- La₃MnFeSb₃O₁₄ (R3̄m): r2SCAN meta-GGA formation energy -2.48 eV/atom
- Cu₂ZrTe₃ (C2/m): DFT (PBEsol) formation energy -0.51 eV/atom